Calculated properties

Compound	System	Method	Remark	Result
aqueous cleavage of the Si-N bond of Si(OPO(OH)2)(OH)2-NHSiH3 (a cluster model of nitride in phosphoric acid) by HO2⁻ (keeping its O-O bond)	3 additional explicit water molecules, 1 M etchant, associative mechanism	ωB97M-V/SMD//B3LYP-D4	this method missed its lab check; the change with temperature is unreliable; ωB97M-V's Si-N barriers are far below those from measured etch rates	Gibbs free energy barrier at 80 °C (largest rise from the reactants or any preceding minimum) 58.3 kJ/mol; log10 of the per-bond transition state theory rate in s⁻¹ at 80 °C in 1 M etchant 4.2
the aqueous cleavage of the Si-O bond of Si(OSiH3)3-OSiH3 (a cluster model of SiO2) by H3PO4 with H3O⁺	3 further explicit waters, etchant at 1 mol/L, its parts already together, associative path	ωB97M-V/SMD//B3LYP-D4	this method missed its lab check; the change with temperature is unreliable	Gibbs free energy barrier at 80 °C (largest rise from the reactants or any preceding minimum) 94.0 kJ/mol; base-10 logarithm of the per-bond Eyring rate in s⁻¹ at 80 °C and a pre-associated etchant concentration of 1 mol L⁻¹ -1.0; Gibbs free energy barrier at 160 °C (largest rise from the reactants or any preceding minimum) 112.5 kJ/mol; base-10 logarithm of the per-bond Eyring rate in s⁻¹ at 160 °C and a pre-associated etchant concentration of 1 mol L⁻¹ -0.6
aqueous oxidation of the Si-Si bond of SiF3-SiH2PH2 (a cluster model of phosphorus-doped silicon) by H2O2	multistep oxidation in 1 M etchant with 3 extra explicit solvent waters	ωB97M-V/SMD//B3LYP-D4	this method missed its lab check; the change with temperature is unreliable	Gibbs free energy barrier at 80 °C (largest rise from the reactants or any preceding minimum) 71.4 kJ/mol; log10 of the per-bond transition state theory rate in s⁻¹ at 80 °C in 1 M etchant 2.3
aqueous-phase scission of the aluminum–nitrogen bond in AlCl₂(H₂O)-NH₂ (a molecular model for AlN) by HF	with 3 extra explicit water molecules and 1 M etchant, route where the new group first attaches to the metal	ωB97M-V/SMD//B3LYP-D4	this method missed its lab check; the change with temperature is unreliable; the metal has fewer neighbors than in many solids, so may react far more easily than its film; the metal may hold too few waters; ωB97M-V's barriers on metals are below measured ones	Gibbs free energy barrier at 80 °C (largest rise from the reactants or any preceding minimum) 57.5 kJ/mol; log10 of the per-bond transition state theory rate in s⁻¹ at 80 °C in 1 M etchant 4.4
Si-O bond-breaking step for hydridosilsesquioxane (cluster model SiH₂(OSiH₃)-OSiH₃) reacting with F⁻ in water	3 additional explicit water molecules, 1 M etchant, associative mechanism	ωB97M-V/SMD//B3LYP-D4	this method missed its lab check; the change with temperature is unreliable; rough, as its top isn't a saddle	Gibbs free energy barrier at 80 °C (largest rise from the reactants or any preceding minimum) 79.2 kJ/mol; log10 of the per-bond transition state theory rate in s⁻¹ at 80 °C in 1 M etchant 1.2
the aqueous cleavage of the Hf-O bond of Hf(OH)F2-OHf(OH)3 (a cluster model of HfO2) by HF with H3O⁺	3 further explicit waters, etchant at 1 mol/L, its parts already together, a path on which the metal first binds the new group	ωB97M-V/SMD//B3LYP-D4	this method missed its lab check; the change with temperature is unreliable; the metal has fewer neighbors than in many solids, so may react far more easily than its film; the metal may hold too few waters; ωB97M-V's barriers on metals are below measured ones; forms with a further bridge, which can be much lower, were left out	Gibbs free energy barrier at 80 °C (largest rise from the reactants or any preceding minimum) 56.9 kJ/mol; base-10 logarithm of the per-bond Eyring rate in s⁻¹ at 80 °C and a pre-associated etchant concentration of 1 mol L⁻¹ 4.5
aqueous-phase hydrolysis of the Zn-S linkage by H₃O⁺ in the Zn(OH)(H₂O)₂-SH cluster representing ZnS	with 3 extra water molecules treated explicitly, 1 mol L⁻¹ etchant, via hydrolysis	ωB97M-V/SMD//B3LYP-D4	this method missed its lab check; the change with temperature is unreliable; the metal has fewer neighbors than in many solids, so may react far more easily than its film; the metal may hold too few waters; ωB97M-V's barriers on metals are below measured ones	Gibbs free energy barrier at 80 °C (largest rise from the reactants or any preceding minimum) 55.7 kJ/mol; log10 of the per-bond transition state theory rate in s⁻¹ at 80 °C in 1 M etchant 4.6; Gibbs free energy barrier at 160 °C (largest rise from the reactants or any preceding minimum) 55.8 kJ/mol; log10 of the per-bond transition state theory rate in s⁻¹ at 160 °C in 1 M etchant 6.2
aqueous-phase hydrolysis of the Si-O linkage by H₃O⁺ in the SiF₃-OSiH₃ cluster representing SiO₂	4 additional explicit water molecules, 1 M etchant, associative mechanism	ωB97M-V/SMD//B3LYP-D4	this method missed its lab check; the change with temperature is unreliable; probably too high, as the hydronium must stay beside the bond	Gibbs free energy barrier at 80 °C (largest rise from the reactants or any preceding minimum) 66.2 kJ/mol; log10 of the per-bond transition state theory rate in s⁻¹ at 80 °C in 1 M etchant 3.1; Gibbs free energy barrier at 160 °C (largest rise from the reactants or any preceding minimum) 81.4 kJ/mol; log10 of the per-bond transition state theory rate in s⁻¹ at 160 °C in 1 M etchant 3.1
the aqueous oxidation of the Si-Si bond of SiF3-SiH3 (a cluster model of silicon) by peracetic acid with HF	3 further explicit waters, etchant at 1 mol/L, its parts already together, multistep oxidation	ωB97M-V/SMD//B3LYP-D4	this method missed its lab check; the change with temperature is unreliable	Gibbs free energy barrier at 80 °C (largest rise from the reactants or any preceding minimum) 60.8 kJ/mol; base-10 logarithm of the per-bond Eyring rate in s⁻¹ at 80 °C and a pre-associated etchant concentration of 1 mol L⁻¹ 3.9
the aqueous cleavage of the Hf-O bond of Hf(OH)3-OAl(OH)2(H2O) (a cluster model of doped or mixed HfO2) by HF with H3O⁺	3 further explicit waters, etchant at 1 mol/L, its parts already together, a path on which the metal first binds the new group	ωB97M-V/SMD//B3LYP-D4	this method missed its lab check; the change with temperature is unreliable; the metal has fewer neighbors than in many solids, so may react far more easily than its film; the metal may hold too few waters; ωB97M-V's barriers on metals are below measured ones; forms with a further bridge, which can be much lower, were left out	Gibbs free energy barrier at 80 °C (largest rise from the reactants or any preceding minimum) 48.0 kJ/mol; base-10 logarithm of the per-bond Eyring rate in s⁻¹ at 80 °C and a pre-associated etchant concentration of 1 mol L⁻¹ 5.8
aqueous cleavage of the Si-Ge bond of Si(OH)-Ge at a corner of a ten-atom cage cut from silicon and capped with H, as on a (111) face, with Si elsewhere (a cluster model of SiGe) by OH⁻	extra explicit H2O: 3, etchant: 1 mol/L, pathway: direct, no adduct	ωB97M-V/SMD//B3LYP-D4	this method missed its lab check; the change with temperature is unreliable; ωB97M-V's barriers for Ge and SiGe are far above those from measured etch rates	Gibbs free energy barrier at 80 °C (largest rise from the reactants or any preceding minimum) 61.3 kJ/mol; log10 of the per-bond transition state theory rate in s⁻¹ at 80 °C in 1 M etchant 3.8
the aqueous cleavage of the Si-N bond of Si(NH2)3-NH2 (a cluster model of silicon nitride) by OH⁻	1 further explicit water, etchant at 1 mol/L, associative path	ωB97M-V/SMD//B3LYP-D4	this method missed its lab check; the change with temperature is unreliable; with so few waters the barrier may be far off; ωB97M-V's Si-N barriers are far below those from measured etch rates	Gibbs free energy barrier at 80 °C (largest rise from the reactants or any preceding minimum) 69.8 kJ/mol; log10 of the per-bond transition state theory rate in s⁻¹ at 80 °C in 1 M etchant 2.5
aqueous oxidation of the Si-Si bond of SiH(OSiH3)2-SiH3 (a cluster model of silicon's native oxide) by H2SO5	3 additional explicit water molecules, 1 M preassociated etchant, single-step oxidation	ωB97M-V/SMD//B3LYP-D4	this method missed its lab check; the change with temperature is unreliable	Gibbs free energy barrier at 80 °C (largest rise from the reactants or any preceding minimum) 107.3 kJ/mol; base-10 logarithm of the per-bond Eyring rate in s⁻¹ at 80 °C and a pre-associated etchant concentration of 1 mol L⁻¹ -3.0; Gibbs free energy barrier at 130 °C (largest rise from the reactants or any preceding minimum) 117.1 kJ/mol; base-10 logarithm of the per-bond Eyring rate in s⁻¹ at 130 °C and a pre-associated etchant concentration of 1 mol L⁻¹ -2.3